* SnSiC2 in P3m1, uniaxial strain ∥ [0001]: -2%: PW91 hole effective mass (harmonic mean over directions) 0.548 m_e
* aluminium trichloride (AlCl3) in C2/m, under biaxial strain of -2.25% in the (001) plane: PET-MAD-S 1.6+D3(BJ) (machine-learned potential) energy difference ΔE with respect to the unstrained lattice 7.921 meV per atom, average of the two in-plane principal stresses (tension taken as positive) -2.682 GPa